| Crystal | Case | Functional | O–In–O angle [deg] |
|---|---|---|---|
| gaseous InMe2(O2CH)⁺ | doublet, cation of: (formato)dimethylindium | ωB97X-D3(BJ) | 61 |